First-principles data

Compound; Case; Method; Remark; Ligand uptake energy (negative = exothermic) [eV]
ScF3(100) at its sixfold site; reaction Sc* + F* + SiI4(g) → ScI* + SiFI3(g) at a top Sc atom (originally bonded to 6 F), 1.62 nm² cell; r²SCAN+rVV10; not checked against measurements; -0.58
GaF3(01-12) with one added GaF3 unit; reaction Ga(NMe2)2* + F* + HNMe2(g) → Ga(NMe2)3* + HF(g) at the added Ga atom (originally bonded to 6 F), 2.01 nm² cell; r²SCAN+rVV10; "not checked against measurements; a state may be metastable"; 0.96
fluorinated α-Al2O3(0001) with 10.2×10¹⁴ F/cm²; reaction Al(OiPr)2* + F* + iPrOH(g) → Al(OiPr)3* + HF(g) at a top Al atom (originally bonded to 3 F and 3 O), on a reconstructed surface, cell area 1.37 nm²; r²SCAN+rVV10; "not checked against measurements; the surface has many rebuilt forms, and lower ones may exist"; 0.09
α-AlF3 (01-12) surface with one additional AlF3 unit on it; reaction Al* + THF(g) → Al(THF)* at the added Al atom (originally bonded to 5 F), 1.92 nm² slab cell; rev-vdW-DF2//r²SCAN+rVV10; "not checked against measurements; a state may be metastable"; -1.05
β-ZrF4(100) carrying one extra ZrF4 formula unit; reaction Zr(dmae)* + F* + Hdmae(g) → Zr(dmae)2* + HF(g) (dmae = 2-dimethylaminoethoxide) at the added Zr atom (originally bonded to 6 F), 1.54 nm² slab cell; RPBE//r²SCAN+rVV10; not checked against measurements; 1.04
β-ZrF4(100) with one added ZrF4 unit; reaction ZrH* + F* + SiH4(g) → ZrH2* + SiH3F(g) at the added Zr atom (originally bonded to 6 F), 1.54 nm² cell; HSE06-D3(BJ)//r²SCAN+rVV10; not checked against measurements; 0.71
fluorinated m-ZrO2(-111), F areal density 18.0 × 10¹⁴ cm⁻²; "reaction Zr* + pyridine(g) → Zr(py)* (py = pyridine) at a top Zr atom (originally bonded to 6 F; already out on the surface, 6.4 Å from its lattice site), on a reconstructed surface, cell area 1.33 nm²"; rev-vdW-DF2//r²SCAN+rVV10; "not checked against measurements; includes a rearrangement of the surface; the surface has many rebuilt forms, and lower ones may exist; the surface is metastable, as it has a lower form"; -1.50